Computed values

At the r²SCAN+rVV10 level, the (0001) surface plane of indium gallium antimonide (In13Ga3Sb22) (space group P3m1) shows a surface formation energy of 0.5 J m-2.